DFT results

Compound & Theory & Remark & Result \\
\hline
Pnma Ca2Ge(011) on F-43m CuI(110) & r2SCAN+rVV10 with HSE06 band edges & - & valence band discontinuity ΔE_v (positive if higher in Ca₂Ge) 1.33 eV; conduction band discontinuity ΔE_c (positive if higher in Ca₂Ge) -0.528 eV \\
NbRu deposited on amorphous Al₂O₃ & r2SCAN with HSE06 band edges & a learned potential made the glass; doubtful & p-SBH 4.28 eV \\
R-3m BaTiF6(11-20) on I-42d CuAlS2(101) & r2SCAN+rVV10 with HSE06 band edges & - & valence band discontinuity ΔE_v (positive if higher in BaTiF₆) -5.43 eV; conduction band discontinuity ΔE_c (positive if higher in BaTiF₆) -1.93 eV \\
β-AlInₓGa₁₋ₓO₃ (x = 0.5)/β-(AlₓGa₁₋ₓ)₂O₃ (x = 0.375) heterojunction, (010) orientation, at the in-plane lattice constant of β-Al₀.₅Ga₁.₅O₃ & a dielectric-dependent hybrid+SOC & this method failed a lab check: barrier for holes & valence band discontinuity ΔE_v (positive if higher in β-AlIn₀.₅Ga₀.₅O₃) -0.0992 eV \\
Fd3̄m LiGa(100) on a Fm3̄m TaN(100) substrate & r2SCAN+rVV10 & - & W_sep 1.55 J m-2; shortest interfacial contact distance 1.99 Å; contact potential difference V_CPD 0.694 eV \\
F-43m GaSb(110) on Fm-3m CaO(100) & r2SCAN+rVV10 with HSE06 band edges & - & valence band discontinuity ΔE_v (positive if higher in GaSb) 2.24 eV; conduction band discontinuity ΔE_c (positive if higher in GaSb) -2.45 eV \\
Fm-3m Cs2PbCl6(100) on F-43m BP(100) & r2SCAN+rVV10 with HSE06 band edges & - & valence band discontinuity ΔE_v (positive if higher in Cs₂PbCl₆) -1.43 eV; conduction band discontinuity ΔE_c (positive if higher in Cs₂PbCl₆) -0.961 eV \\
Fd3̄m SrPd₂(110) on a Fm3̄m Pd(110) substrate, lattice match 3 & r2SCAN+rVV10 & - & W_sep 3.51 J m-2; shortest interfacial contact distance 2.69 Å; contact potential difference V_CPD -1.03 eV \\
HfNb deposited on amorphous ZrO₂ & r2SCAN with HSE06 band edges & a learned potential made the glass; doubtful & p-SBH 4.12 eV \\
F4̄3m ScPdSb(100) on a Fm3̄m Xe(100) substrate, lattice match 4 & r2SCAN+rVV10 & - & W_sep 0.326 J m-2; shortest interfacial contact distance 3.11 Å; interfacial dipole energy 1.11 eV \\
Pmc2₁ ScAlN₂(010) [wurtzite (10-10)] on a Pca2₁ HfO₂(100) substrate & r2SCAN+rVV10 & - & W_sep 2.14 J m-2; shortest interfacial contact distance 2.05 Å; interfacial dipole energy -2.22 eV \\
Pbam Y₄C₅(010) on an I4/mmm ZrH₂(101) substrate, lattice match 2 & r2SCAN+rVV10 & - & W_sep 2.14 J m-2; shortest interfacial contact distance 2.07 Å; contact potential difference V_CPD -1.25 eV \\